DFT results

compound & symmetry & theory & result \\
\hline
monoclinic Sn$_3$Li$_2$Br$_8$ & C2/m, No. 12 & r2SCAN+rVV10 & mean electron effective mass 0.57 electron masses \\
monoclinic Zn$_3$RhSc$_6$ & P2$_1$/m, No. 11 & DFT (r2SCAN) & mean Bader basin volume (Sc) 13.1 Å³; mean Bader basin volume (Rh) 31.9 Å³; mean Bader basin volume (Zn) 27.3 Å³ \\
double perovskite PtNiLa$_2$O$_6$ & - & hybrid DFT (HSE06) & calculated band gap 3.48 eV \\
triclinic AgB$_2$S$_4$O$_{16}$ & P$\bar{1}$, No. 2 & hybrid DFT (HSE06) & calculated band gap 2.41 eV \\
monoclinic UPdCl$_6$ & C2/m, No. 12 & r2SCAN+rVV10 & volume 26.0 Å³ per atom \\
Li4Fe3GaO8 & R-3m & r2SCAN+U & Neel temperature 19 K; mean field temperature 82 K; Curie Weiss temperature 60 K \\
trigonal RhNaKF$_6$ & P312, No. 149 & DFT (r2SCAN) & electron density of states mass 25 m_e; effective density of conduction states at 300 K 3.1e+21 per cm³; distance to the next conduction band of its spin 2.28 eV; hole density of states mass 31 m_e; effective density of valence states at 300 K 4.3e+21 per cm³; distance to the next valence band of its spin 0.01 eV \\
orthorhombic Rh$_2$FeTi$_3$ & Cmmm, No. 65 & DFT (r2SCAN) & interband ε2 (0.5 eV) 62; interband ε2 (0.75 eV) 41; interband ε2 (1 eV) 29; interband ε2 (1.25 eV) 24; interband ε2 (1.5 eV) 25; interband ε2 (2 eV) 23 \\
monoclinic C$_3$H$_4$N$_2$O$_2$ & C2/c, No. 15 & r2SCAN+rVV10 shifted to the HSE06 gap & onset of direct absorption at 1 per μm 5.78 eV; calculated onset above band gap 0.22 eV; onset of direct absorption at 10 per μm 6.06 eV; direct absorption at 589 nm 0.00 per μm; efficiency of an ideal solar cell 0.5 μm thick by direct absorption 0.0 % \\
cubic AuIrNb$_6$ & Pm$\bar{3}$, No. 200 & DFT (r2SCAN) & states at the Fermi level 0.81 per eV per atom \\
K2CdHfTe4 & P2/m & r2SCAN+rVV10 & mean Bader basin volume (K) 22.3 Å³; mean Bader basin volume (Cd) 20.1 Å³; mean Bader basin volume (Hf) 15.5 Å³; mean Bader basin volume (Te) 45.4 Å³ \\
Cu3V2O8 & P21/c & DFT (r2SCAN) & bulk over shear modulus 1.81; longitudinal sound speed 5.45 km/s; transverse sound speed 3.07 km/s; mean sound speed 3.42 km/s; Debye temperature 451 K; minimum lattice thermal conductivity 1.3 W/(m K) \\